Simulation summary

At the HSE06 on r2SCAN geometries level, the recoil ejection of F from the surface of p(2×2)-reconstructed Si(100) slab (initially adsorbate-free, tilted dimers) with F added at a surface density of 16.9 nm⁻² (outermost F atom with 1 F-Si bond to the surface, recoil along the outward surface normal, 1.18 nm² cell, 0 K) (remark: the same calculation in r2SCAN missed its lab check on differences between elements' cohesive energies) shows a frozen-atom removal energy (to take neutral F far away with every atom frozen) of 6.50 eV.
According to LAK on r2SCAN geometries, an O atom (bonded to 3 Ga; 3.91 Å from the defect) at interstitial H (charge -1; as a hydroxyl; nearest metals Ga at 2.3 Å, Ga at 2.4 Å, Ga at 2.6 Å, Ga at 2.7 Å and Zn at 3.1 Å) in amorphous Ga-Zn oxide (Ga:Zn = 5:1) (remark: such values missed their lab check; a learned potential made the glass; metals trap two of the electrons) has a quadrupole coupling C_Q of ¹⁷O of 4.51 MHz.
According to DFT-LDA, an antiparallel bilayer of Sb2Te3 in AbCaB BaCbA stacking (atomic planes listed from the bottom, A/B/C for anions and a/b/c for cations) (remark: not checked against measurements) has an energy relative to AbCaB CbAcB stacking of 174.00 meV per unit cell and an interlayer spacing between the facing atomic planes of 3.733 Å.
According to optB88-vdW//rev-vdW-DF2, the reaction Al(N(CH3)2)3* → Al(N(CH3)2)2* + N(CH3)2* on Al-terminated RuAl(100) precovered with 1.9 chd per nm² (1.61 nm² cell, chd: 1,3-cyclohexadiene) (remark: the same calculation in rev-vdW-DF2 missed its lab check on clean surfaces' barriers; the layer rearranges into a higher form than its reference, and a lower one may exist) has an activation barrier from the adsorbed reactant of 0.67 eV, an energy of the transition state relative to the gas-phase reactant of -0.92 eV and an energy of the transition state less that on the clean surface, both relative to the gas of 1.35 eV.